First-principles data

La2Cu2GeSn [P-6m2], neutral Va_{La} center, 24-atom cell, μi = μi(pure element)
functional: LDA
remark: doubtful: it includes the strain energy of another functional's geometry
formation energy E_f: 4.31 eV

PtZr6Sb2 [P31m]
functional: HSE06
density of states N(E) averaged over approximately EF ± 0.4 eV: 0.492 states/eV per atom

WV2TaTe8 [Imm2]
functional: rVV10
net spin moment: 0.15 Bohr magnetons per atom

NaKCsP (10-10) [P-3m1], slab thickness = 4.5 Å
functional: r2SCAN
EA: 1.43 eV

MnMo2V6 (0 1 0) [C2/m], slab thickness = 6.4 Å
functional: r²SCAN+rVV10
surface energy γ: 3.20 J/m^2

Cu4Pd4Mn, film, in (110) orientation,, roughly 11 angstroms thick, using the ordered phase's crystallographic axes, outermost copper atoms replaced by silver
functional: HSE06
calculated VBM–CBM gap: 0.00 eV

Al6CoRu4Fe [Amm2]
functional: r2SCAN
remark: not the ground state
calculated VBM–CBM gap: 0.00 eV

AgCuZrSi2 [F222]
functional: PET-OMAD-S (machine-learned potential)
cell volume per atom: 15.3 Å3/atom